Calculated properties

Nb4Mo3Cr [No. 123]; MACE-MPA-0 (machine-learned potential); shear modulus (Hill average) 62.08 GPa; Young's modulus (Hill average) 171.8 GPa; elastic constant C11 441.7 GPa; elastic constant C12 143.7 GPa; elastic constant C13 145.4 GPa; elastic constant C33 460.6 GPa
MgLa2MnO6 [R-3], (11-20) surface, 5.5 Å film; r2SCAN+rVV10; electron affinity 4.21 eV
CaRhSi [P4/nmm]; MACE-MPA-0 (machine-learned potential); elastic constant C44 38.50 GPa; Poisson's ratio (Hill average) 0.272; longitudinal speed of sound in a polycrystal 5.258 km/s; transverse speed of sound in a polycrystal 2.943 km/s; elastic Debye temperature 359.7 K
YRuGa [No. 187], neutral antisite Ga on the Y sublattice, 36-atom supercell, elemental reference states; r2SCAN+SOC (remark: doubtful: it includes the strain energy of another functional's geometry); defect formation energy 1.95 eV